Computed values

nickel phosphide (Ni3P2) [P-4m2], +1% uniaxial strain along [100] by DFT (r2SCAN) → N(E) within ~0.2 eV of E_F 0.724 states/eV per atom, strain energy 0.489 meV atom⁻¹, σ (uniaxial, tension positive) 1.068 GPa
Cd2Pb3S2Te3 [Cm] by PET-OMAD-S (machine-learned potential) (remark: without LO-TO splitting) → top zone-centre optical mode 194 1/cm
GeSi5 [P-3m1], +2% uniaxial strain along [0001] by GW (G0W0 from PBEsol) → calculated band-gap energy 0.71 eV
Cu4Al [P213], +3% biaxial strain in the (001) plane by DFT (LDA) → N(E) within ~0.4 eV of E_F 0.286 states/eV per atom
SnIn4Sb2Se [Ama2] by PET-OMAD-S (machine-learned potential) → Hill-averaged shear modulus G_H 15.45 GPa, E_VRH 41.11 GPa, highest Gamma-point phonon wavenumber of the calculated cell 197.0 1/cm, energy difference ΔE with respect to the I-42m ordered configuration 9.399 meV atom⁻¹, ν_VRH 0.330, longitudinal sound speed in the polycrystalline material 3.308 km/s
yttrium uranium oxide (Y6UO12) [R-3] by TASK → calculated direct gap E_g,dir 2.423 eV
BiMg2PO6 [Cmcm] by DFT-PBEsol → ΔH_f -2.39 eV atom⁻¹
intermetallic Au7Pt [I4/mmm] by hybrid DFT (HSE06) → N(E) within ~0.2 eV of E_F 0.292 states/eV per atom
lead cobalt fluoride (PbCoF4) [C2/m] by DFT-PBEsol → Debye temperature from elastic constants 237.7 K
L12 CuAu3, +1% biaxial strain in the (110) plane by DFT (r2SCAN) → ρ_calc 16.70 g/cm³, mean nearest-neighbor separation 2.801 angstrom, minimum first-shell distance around Cu 2.801 angstrom, longest Cu bond length in the first coordination shell 2.866 angstrom, out-of-plane strain ε_⊥ for the (110) orientation -1.314 %
cesium sodium zinc sulfide (CsNaZnS2) [C2/c] by r²SCAN+D3(BJ) → m_e* 0.28 m_e
rubidium zinc tin telluride (Rb2ZnSnTe4) [I-42m], -1% uniaxial strain along [001] by sX-LDA → calculated band-gap energy 1.26 eV
CoAl2SO8 [Cmmm], -0.8% biaxial strain in the (001) plane by hybrid DFT (HSE06) → average volume per atom 8.2 Å3/atom
AlInB2As4 [I-42m] by v2-sregTM → m_e* 0.23 m_e
HfMnIr2Co2Ga2 [P-4m2] by PET-OMat-S (machine-learned potential) → elastic tensor component C44 101.6 GPa, ν_VRH 0.348, longitudinal sound speed in the polycrystalline material 4.591 km/s, transverse acoustic velocity v_T in polycrystalline form 2.216 km/s, Debye temperature from elastic constants 307.5 K
intermetallic Ca2MgNi4Al3 [P-4m2] by DFT-PBEsol → ΔH_f -0.32 eV atom⁻¹